Simulation summary

* tetragonal PtNiAl$_2$ (space group #139), point defect Au$_\text{Pt}$, 1 in 8: r2SCAN+SOC (remark: doubtful: it includes the strain energy of another functional's geometry) ΔE$_{sub}$ 1.50 eV